crystal	space group	method	remark	result
MnCaTeO6	P312	r2SCAN+U and HSE06	signs depend on the cell's orientation	piezo constant e14 0.00 C/m2; piezo constant e22 -0.26 C/m2
Zn2Ge2As3P	C2	DFT (r2SCAN)	signs depend on the cell's orientation	piezo constant e14 -0.11 C/m2; piezo constant e16 0.11 C/m2; piezo constant e21 0.11 C/m2; piezo constant e22 0.02 C/m2; piezo constant e23 -0.02 C/m2; piezo constant e25 -0.07 C/m2
MoMgTeO6	P21212	r2SCAN+rVV10 and r2SCAN	signs depend on the cell's orientation	piezo constant e14 0.02 C/m2; piezo constant e25 -0.12 C/m2; piezo constant e36 -0.04 C/m2
SnCo4Se8	F-43m	DFT (r2SCAN)	signs depend on the cell's orientation	piezo constant e14 0.05 C/m2
Bi2NiGaO6	R3	r2SCAN+U and HSE06	signs depend on the cell's orientation	piezo constant e11 -0.07 C/m2; piezo constant e14 -0.20 C/m2; piezo constant e15 1.14 C/m2; piezo constant e22 0.57 C/m2; piezo constant e31 1.64 C/m2; piezo constant e33 1.98 C/m2
La6MnGe2S14	P3	r2SCAN and PBEsol+U	signs depend on the cell's orientation	piezo constant e11 0.02 C/m2; piezo constant e14 -0.02 C/m2; piezo constant e15 -0.20 C/m2; piezo constant e22 -0.01 C/m2; piezo constant e31 -0.44 C/m2; piezo constant e33 0.60 C/m2
Ga2Ag2SeS3	C2	DFT (r2SCAN)	signs depend on the cell's orientation	piezo constant e14 -0.07 C/m2; piezo constant e16 -0.22 C/m2; piezo constant e21 -0.25 C/m2; piezo constant e22 -0.03 C/m2; piezo constant e23 0.27 C/m2; piezo constant e25 0.13 C/m2
VP2S6	P1	r2SCAN+rVV10 and HSE06	signs depend on the cell's orientation	piezo constant e21 -0.16 C/m2; piezo constant e22 -0.11 C/m2; piezo constant e23 0.00 C/m2; piezo constant e24 0.06 C/m2; piezo constant e25 -0.08 C/m2; piezo constant e26 0.02 C/m2